An O atom (bonded to 2 In and 2 Ga; 3.37 Å from the defect) at interstitial H (charge +1; as a hydroxyl; nearest metals Ga at 2.4 Å, In at 2.6 Å, In at 2.9 Å, In at 2.9 Å and In at 3.1 Å) in amorphous phase of In-Ga-Zn-O with 3:2:1 cation stoichiometry was studied in DFT (r2SCAN) (remark: such values missed their lab check; a learned potential made the glass; includes a lasting rearrangement of the glass), where its NQCC C_Q for ¹⁷O equals -2.78 MHz and its electric field gradient asymmetry parameter equals 0.50. a vacancy of Mo beside a vacancy of S in free-standing monolayer 2H-MoS2 was studied in hybrid DFT (HSE06) (remark: may be a broken-symmetry spin state; such sites, shapes and spins missed their lab check), where its total magnetic moment (spin only) in charge state 0 equals 0.0 Bohr magnetons. a substrate-free HfO2 film 5 cation layers thick, cut parallel to the (111) plane of the monoclinic P21/c crystal (both in-plane lattice parameters strained by -3%, bare faces) was studied in one-shot HSE06 on r2SCAN+rVV10 orbitals and geometries (remark: not checked against measurements; the k-mesh can miss a band edge), where its ionization energy averaged over both surfaces equals 8.11 eV, its mean electron affinity of the two faces equals 1.97 eV and its calculated bandgap (counting any surface states) equals 6.15 eV. Within RPBE//rev-vdW-DF2, CH2CHCO* + O* -> CHCHCO* + OH* on Rh (111) (remark: not checked against measurements) is found to have an energy of reaction with all species adsorbed separately of 0.40 eV. SiH2(NEt2)2 adsorbed on bare CoSi2(111), ending in a Si-Co-Si trilayer (coverage 0.91 per nm², reacted: split into SiC8H21N2 (on Co and Si) and H (on Co), 1 Si-H bond opened) was studied in rev-vdW-DF2 (remark: not checked against measurements; other products may be lower), where its reactive adsorption energy E_ads vs. gas-phase adsorbate (more negative = stronger binding) equals -2.52 eV. the aqueous cleavage of the Si-N bond of SiCl(OH)2-NHSiH3 (a cluster model of nitride with leftover Cl) by F⁻ (associative attack at 1 molar etchant, with 3 more water molecules included explicitly) was studied in PBE0-D3(BJ)/SMD//B3LYP-D4 (remark: this method missed its lab check; a lower path may exist; ωB97M-V's Si-N barriers are far below those from measured etch rates), where its ΔG‡(25 °C, largest rise from reactants or any earlier minimum) equals 78.3 kJ/mol and its decadic logarithm of the Eyring–Polanyi rate per bond in s⁻¹ at 25 °C with etchant at 1 mol dm⁻³ equals -0.9. Within r2SCAN+rVV10, polar Pca2₁ HfO2 containing Sr on 3.12% of cation sites together with compensating O-site vacancies on 1.56% of O sites (biaxially strained (0%) (111) film, one Hf31SrO63 special quasi-random supercell, monodomain state, direction 1 the long axis and direction 3 the polar axis, with P measured from fluorite) (remark: not checked against measurements) is found to have an elastic stiffness C11 of 390 GPa, an elastic stiffness C22 of 390 GPa, an elastic stiffness C33 of 387 GPa, an elastic stiffness C23 of 126 GPa, an elastic stiffness C13 of 116 GPa and an elastic stiffness C12 of 149 GPa. Within r2SCAN + transition-state theory with r2SCAN vibrations, titanium trialuminide (Al3Ti) [I4/mmm] (stoichiometric, D0_22 structure) (remark: this method missed its lab check on diffusion in compounds; uses lower magnetic states in which it wasn't relaxed; a lower path may exist) is found to have an Arrhenius activation energy of the c-axis mass-transport diffusion coefficient of Ti (not the tracer coefficient) at 300 °C of 5.36 eV, a log₁₀ of the c-axis Ti diffusivity for net mass transport (not the tracer diffusivity) in cm²/s at 100 °C of -70.8, a log₁₀ of the c-axis Ti diffusivity for net mass transport (not the tracer diffusivity) in cm²/s at 300 °C of -45.6, a log₁₀ of the c-axis Ti diffusivity for net mass transport (not the tracer diffusivity) in cm²/s at 400 °C of -38.6, a D0,c(Ti), net-transport diffusivity, not tracer of 30 cm²/s and a ΔV* for Ti diffusion ∥ c (net transport, not tracer) of 1.25 atomic volumes.